First-principles data

1. GaN (gallium mononitride), As on the N site neighboring Cd on the Ga site, charge 0, spin 1/2, about Cs symmetry, nucleus: Ga with 4 N at 1.93 to 1.95 Å, 4.93 Å from the atom with the most spin, mean of 2 alike: HSE (remark: the isotropic part lacks core polarization) principal value of A(⁶⁹Ga) closest to zero 11.6 MHz, ⁶⁹Ga A-tensor eigenvalue of intermediate magnitude 11.8 MHz, principal value of A(⁶⁹Ga) with the greatest magnitude 18.7 MHz
2. monoclinic gallia, Ca on the Ga site neighboring Li on the Ga site, charge -2, spin 1/2, on the Ga site with 4 O at a mean 1.84 Å and the Ga site with 6 O at a mean 2.00 Å, about C1 symmetry, nucleus: Ga with 6 O at 1.84 to 2.12 Å, 4.14 Å from the atom with the most spin: HSE (remark: the isotropic part lacks core polarization) principal value of A(⁶⁹Ga) closest to zero -5.56 MHz, ⁶⁹Ga A-tensor eigenvalue of intermediate magnitude -6.92 MHz, principal value of A(⁶⁹Ga) with the greatest magnitude -7.44 MHz